Computed values

Within r2SCAN-D4/SMD//B3LYP-D4, the aqueous cleavage of the Si-Si bond of SiH(SiH3)(OH)-SiH3 (a cluster model of silicon) by HF2⁻ (3 further explicit waters, etchant at 1 mol/L, associative path) (remark: this method missed its lab check) is found to have a Gibbs energy of the reactant complex relative to the separated reactants (25 °C) of 13.8 kJ/mol, a Gibbs energy of the first transition state relative to the separated reactants (Si-F forms and 2 H transfers, 25 °C) of 46.9 kJ/mol, a Gibbs energy of the first intermediate relative to the separated reactants (adduct, 25 °C) of 35.7 kJ/mol, a Gibbs energy of the second transition state relative to the separated reactants (Si-Si breaks, 25 °C) of 59.3 kJ/mol, a Gibbs energy of the second intermediate relative to the separated reactants (with the bond broken and a new group on the center, 25 °C) of 56.2 kJ/mol and a Gibbs energy of the third transition state relative to the separated reactants (2 H transfers, 25 °C) of 52.3 kJ/mol. Within HSE06-D3(BJ)//r2SCAN+rVV10, the etch step (*Si)GeHCl2 + HF(g) → *SiH + GeHCl2F(g) (HF breaking the last Ge-Si back bond) on H/Si(111) at a coverage of one H on every top-layer Si atom (1.15 nm² surface cell) (remark: r2SCAN+rVV10 missed its lab check on barriers) is found to have an activation barrier (from the adsorbed state) of 2.23 eV, a transition-state energy (relative to the separated reactants) of 1.98 eV and a reverse barrier (from the adsorbed products) of 1.96 eV. the gas-phase reaction Al(CH2CHCH2)(CH3)2 → Al(CH2CHCH2)(CH3) + CH3 was studied in a collision-limit estimate on ωB97M(2)//PBE0-D3(BJ) with Lindemann falloff (remark: not checked against measurements), where its log10 of an upper bound on the rate constant in s⁻¹ (300 °C, in 100 Pa of N2) equals -13.2. A C atom (bonded to 3 H and C) of intact adsorbed EtOH on clean (10-10) surface of AlN (adsorbed at a surface density of 1.08 × 10¹⁴ per cm²) was studied in HSE06 ΔSCF on r2SCAN+rVV10 geometries (remark: its lab check passed, but had no case like this; at best metastable, as a reacted form is lower), where its core-level C 1s binding energy (from the vacuum level of the adsorbate-free surface, calibrated to one measured line) equals 290.69 eV. Within TASK on r2SCAN+rVV10 geometries, a shorted metal-ferroelectric-metal structure of Pca2_1 Hf0.5Zr0.5O2(111) with Ru(0001) as top and bottom electrodes (cation-ordered monodomain film of 6 cation layers, hcp Ru strained to the film lattice, sharp interfaces, P relative to cubic fluorite, top interface with 1/2 excess N per terminal cation, P toward the bottom electrode) (remark: the same calculation in HSE06 missed its lab check) is found to have an electron barrier (interface that the polarization points away from) of 2.52 eV, an electron barrier (interface that the polarization points toward) of 2.41 eV, a hole barrier (interface that the polarization points away from) of 2.79 eV and a hole barrier (interface that the polarization points toward) of 2.90 eV. Within PBEsol ΔSCF on r2SCAN+rVV10 geometries, a Cl atom (bonded to Zr) of intact adsorbed ZrCl4 on pristine α-Al2O3(0001) (adsorbed at a surface density of 0.73 × 10¹⁴ per cm²) (remark: not checked against measurements) is found to have a core-level Cl 2p3/2 binding-energy shift (relative to Cl bonded to Zr in gaseous ZrCl4) of -2.65 eV. Al(CH3)3* + MoOCl3* → Al(CH3)3Cl* + MoOCl2* on Mo(110) was studied in harmonic transition-state theory on r2SCAN+rVV10//rev-vdW-DF2 (remark: the same calculation in rev-vdW-DF2 missed its lab check on barriers; a pose with a barely broken bond is lower; only an estimate, as no saddle converged), where its log10 of the backward rate constant in s⁻¹ (300 °C, per site at unit coverages) equals 10.4. Within DD-PBE0 on HSE06 geometries, a vacancy of Si in HfSiO4 [I41/amd] (charge -2, spin 1, about C2 symmetry, nucleus: O with 2 Hf at 1.93 to 1.98 Å, 2.58 Å from the atom with the most spin, mean of 2 alike) (remark: this charge is never the stable one) is found to have an isotropic ¹⁷O hyperfine coupling a of -7.47 MHz, an axial ¹⁷O hyperfine coupling b (A∥ = a + 2b) of -1.99 MHz, a quadrupole coupling eQVzz/h of ¹⁷O of 1.78 MHz and a net spin on the atom (in its Voronoi cell) of 0.030 electrons. one He atom on free-standing graphene with a six-atom hole (one ring) whose 6 rim atoms each carry one H was studied in RPBE-D3(0) on r2SCAN+rVV10 geometries (remark: r2SCAN+rVV10 missed its lab check on the few such cases measured), where its adsorption energy (in its physisorption well, negative if bound) equals -0.036 eV. Within r2SCAN+rVV10, the band of the skeletal bend at Mo bonded to Cl and four O (mixed with the skeletal bend at Hf bonded to seven O; one mode per cell) at the reacting site after the step MoO2Cl2 → MoO2Cl* + Cl* on clean (-111) surface of HfO2 in the monoclinic phase (cell area 1.3 nm²) (remark: not checked against measurements; the product may have lower forms) is found to have an infrared intensity (per cell, field normal to the surface) of 28 km/mol. Within DFT-r2SCAN, an O atom (bonded to 4 In; 3.12 Å from the defect) at an O vacancy holding one H (charge -1; as H on metal; the missing O was bonded to 2 In and 1 Ga; nearest metals In at 1.7 Å, In at 1.8 Å, In at 2.1 Å, In at 3.0 Å and In at 3.6 Å) in amorphous phase of In-Ga-Zn-O with 4:1:1 cation stoichiometry (remark: not checked against measurements; a learned potential made the glass; it may ionize in a larger cell; metals trap two of the electrons, and in HSE06 such forms are almost never as stable as charge +1; without the cell's charged background, about 0.2 eV higher per unit of positive charge; with the core hole its sign may differ) is found to have an initial-state O 1s binding-energy shift (relative to its element's mean in the defect-free film) of 0.37 eV and an initial-state O 1s binding-energy shift (relative to the same atom without the defect) of -0.31 eV. An O atom (bonded to 1 Ga and 2 Zn; 3.93 Å from the defect) at an O vacancy (charge +2; the missing O was bonded to 3 In and 1 Ga; nearest metals Ga at 2.1 Å, In at 2.3 Å, In at 2.4 Å, In at 2.5 Å and Zn at 3.1 Å) in InGaZnO4 in the amorphous state was studied in DFT-r2SCAN (remark: such values missed their lab check; a learned potential made the glass; includes a lasting rearrangement of the glass), where its quadrupole coupling C_Q of ¹⁷O equals -2.58 MHz and its field-gradient asymmetry η equals 0.88. Within HSE06+D3(BJ)//r2SCAN+rVV10, a 4-atom Cu nanocluster on the clean (10-10) face of wurtzite-type ZnO (no reaction with the surface) (remark: the same calculation in r2SCAN+rVV10 missed its lab check; the flat form isn't level) is found to have an energy of the heaped or upright form less the flat-lying form of 0.46 eV. Within ωB97M-V//ωB97X-D3(BJ), the gas-phase dissociative electron attachment e⁻ + AsOBr3 → AsOBr2 + Br⁻ (remark: not checked against measurements) is found to have a thermochemical threshold energy at 0 K of -1.14 eV. the gas-phase dissociative electron attachment e⁻ + tBuCHO → CH3C(CH2)(CH3)CHO + H⁻ (parent molecule: 2,2-dimethylpropanal) was studied in ωB97M-V//ωB97X-D3(BJ) (remark: not checked against measurements), where its thermochemical threshold energy at 0 K equals 3.55 eV. the gas-phase dissociative ionization e⁻ + In(OiPr)2 → In(OiPr) + OiPr⁺ (rearranged) + 2 e⁻ was studied in r2SCAN-D4//ωB97X-D3(BJ) (remark: not checked against measurements), where its thermochemical threshold energy at 0 K equals 7.04 eV.